Calculated properties

compound & symmetry & theory & computed bandgap energy [eV] \\
\hline
hexagonal NpRhSn & P$\bar{6}$2m & DFT (PBE) & 0.0 \\